Computed values

According to evGW@r2SCAN, BaSb₃ (P2₁/c, #14) (under an applied pressure of 2 GPa) has a calculated Eg of 0.73 eV.
At the ωB97X level, Cs2BaCd2Se4 (C2/m) (on the lattice of Cs2BaCd2Te4) shows a calculated Eg of 6.33 eV.
At the GW (G₀W₀@r2SCAN) level, Ga5N3O3 (Pmm2) shows a calculated Eg of 3.49 eV.
According to r²SCAN, ZnLuCsF₆ (P312, #149) has a calculated Eg of 5.91 eV.
According to SCAN, Bi2Te3O10 (C2/c) has a calculated Eg of 2.96 eV.
According to LDA, Rh2CoAl3 (Cmmm) has a calculated Eg of 0.00 eV.
At the HSE06 level, CuPd₂Ta (I4/mmm, #139) shows a calculated Eg of 0.00 eV.
According to PBEsol, GaAl3AsSb3 (P3m1) (+2% biaxial strain in the (10-10) plane, other dimensions held) has a calculated Eg of 0.00 eV.
According to LDA, Al₃CoHf₂ (Cmmm, #65) has a calculated Eg of 0.00 eV.
According to AM05, orthorhombic V₂O₅ (Pmmn, #59) (applied [001]–[010] shear of +4.5%) has a calculated Eg of 1.65 eV. Experimentally, unstrained V2O5 (Pmmn) has a band gap of 2.24 eV (single crystal).
According to LDA, fluorite-type SiO₂ has a calculated Eg of 1.84 eV. Experiment gives SiO2 (phase not stated) a band gap of 9.0 eV (300 K).
At the GFN1-xTB (tight binding) level, CSi₇ (I4̄2m, #121) shows a calculated Eg of 0.57 eV.